DFT results

Compound	Symmetry	System	Functional	Remark	Result	observed
InAl6P4As3	R3m	neutral H interstitial, 42-atom cell, from the pure elements	HSE06 hybrid DFT	doubtful: it includes the strain energy of another functional's geometry	formation energy 2.20 eV	-
SnI2	C2/m	sheet, 1 layer	HSE03	-	theoretical band gap 2.53 eV	bulk SnI2 (C2/m): band gap 2.4 eV
rhombohedral Ca2Rh3Zn	R-3m, no. 166	neutral Zn_Rh, 24-atom host supercell, chemical potentials taken from the elemental phases	PET-OMAD-S (machine-learned potential)	-	formation energy -0.33 eV	-
SrPtAuSn2	-	(100)-oriented film, around 9 Å in thickness, indices relative to the ordered structure's axes, outermost Sn exchanged for In	WC	doubtful	DOS within ~0.2 eV of E_F 0.487 states/eV per atom	-
NbV2Mo	P4/mmm	-	r2SCAN meta-GGA	-	lattice parameter along the a axis 3.088 Å; lattice parameter c 6.281 Å	-
tetragonal Ti2MoN3	P4/mmm, no. 123	-	DFT (PBEsol)	-	volume 11.4 Å^3/atom	-
Pb2Sn4S3Se3	P-3m1	(10-10) surface, 10.8 Å film	HSE12	-	theoretical minimum direct band gap 0.886 eV	-
tetragonal TiTa2NbC4	P4mm, no. 99	Zr_Ta (site 1 of 2), 1 of 8 replaced	AM05	doubtful: it includes the strain energy of another functional's geometry	substitutional energy -0.35 eV	-
BaIr2In9	P6/mmm	Cd substituting for In (10-fold site), 1 in 18	r2SCAN meta-GGA	-	DOS within ~0.4 eV of E_F 0.205 states/eV per atom	-
La2AuGe	Fm-3m	-	DFT (PBEsol)	-	bulk modulus B_0 69 GPa	-
cubic Ba3Fe2O5Br2	I213, no. 199	N_O (4-fold site), 1 of 10 replaced	DFT (PBEsol)	not the ground state	net μ_spin per cell 15 μ_B; highest spin moment of any atom 3.438 μ_B	-
hexagonal IrCu3	P63/mmc, no. 194	neutral V_Ir, copper-rich, 24 atoms/cell	MACE-MPA-0 (machine-learned potential)	-	formation energy 0.77 eV	-